Simulation summary

SrRbCsSe2O8 [R3m, No. 160] by DFT-PBEsol (remark: doubtful) => hole conductivity effective mass (directional harmonic mean) 5.900 m_0